AgCrTe2 [R-3m] was studied in r²SCAN+SOC, where its magnetic moment equals 0.75 μB per atom.
Within N12, the (11-20) surface of PdNi5 [P-6m2] (3.8 Å film) is found to have a magnetic moment of 0.61 μB per atom.
Within MS0, a (10-10) thin film of O6Ti2W (around 13 Å in thickness, indices relative to the ordered structure's axes, outermost Ti exchanged for Mo) is found to have a magnetic moment of 0.13 μB per atom.
Within DFT (PBEsol), GeMn5(100) [#65] (slab thickness = 5.6 Å) (remark: doubtful) is found to have a magnetic moment of 0.24 μB per atom.